At the HSE06@PBE level, ZnMg₂O₃ (P-3m1) (+2% uniaxial deformation along [0001]) shows a calculated direct band gap of 4.632 eV. At the PBE0@PBE level, ordered Mg₀.₂₅Cd₀.₂₅Zn₀.₅Te (Pm) shows a calculated Eg of 2.78 eV.